Simulation summary

| formula | case | functional | remark | molecular E_ads, negative for exothermic adsorption [eV] |
|---|---|---|---|---|
| a-Si3N4 surface bearing 4.3 NH2 groups and 4.3 NH groups per nm² | H2O adsorbed on a full inhibitor layer of CF3COOH (bound by CF3COOH + NH2* → C2O2F3* + NH3; 3.4 per nm²), supercell area of 1.16 nm² | r²SCAN+rVV10 | this method missed its lab check on layers' densities and losses; one patch of a glass that a learned potential made; the slab has a lower form | -0.61 |
| clean W(110) | tetrakis(ethylmethylamido)hafnium adsorbed on a full inhibitor layer of butanethiol (bound by BuSH → C4H9* + S* + ½ H2; 2.7 per nm²), less one molecule per cell,, supercell area of 1.48 nm² | r²SCAN+rVV10 | not checked against measurements | -1.27 |
| clean Ru(0001) | tricarbonyl(trimethylenemethane)ruthenium adsorbed on a full inhibitor layer of HCOOH (bound by HCOOH → CHO2* + ½ H2; 7.6 per nm²), less one molecule per cell,, supercell area of 1.57 nm² | rev-vdW-DF2//r²SCAN+rVV10 | not checked against measurements; the inhibitors move aside, over an unknown barrier | -0.54 |
| methylated a-SiO2 representing SiOCH, with surface densities of 2.8 nm⁻² for Si-CH3 and 1.4 nm⁻² for OH | RuO4 adsorbed on a full inhibitor layer of HCOOH (bound by HCOOH + OH* → CHO2* + H2O; 1.4 per nm²), supercell area of 1.45 nm² | HSE06-D3(BJ)//r²SCAN+rVV10 | not checked against measurements; one patch of a glass that a learned potential made; the slab may have a lower form | -0.60 |
| amorphous Al2O3 with 7.2 OH per nm² | bis(ethylcyclopentadienyl)ruthenium adsorbed on a full inhibitor layer of acetic acid (bound by AcOH + OH* → C2H3O2* + H2O; 5.4 per nm²), 1.11 nm² cell | rev-vdW-DF2//r²SCAN+rVV10 | not checked against measurements; crowded by its periodic images; one patch of a glass that a learned potential made; the reference layer relaxed to a lower form; the slab has a lower form | -0.73 |
| clean TiN (100) facet | MoOCl4 adsorbed on a full inhibitor layer of acetic acid (bound by AcOH → C2H3O2* + ½ H2; 5.6 per nm²), less one molecule per cell,, supercell area of 1.78 nm² | rev-vdW-DF2//r²SCAN+rVV10 | not checked against measurements | -3.10 |
| bare Mo(110) | Mo(CO)6 adsorbed on a full inhibitor layer of trimethoxy(propyl)silane (bound by Si(nPr)(OMe)3 → SiC5H13O2* + CH2O* + ½ H2; 2.0 per nm²), less one molecule per cell,, 1.54 nm² cell | optB88-vdW//r²SCAN+rVV10 | not checked against measurements; the adsorbed molecule has taken so much charge that it has all but reacted; the inhibitors move aside, over an unknown barrier | -4.80 |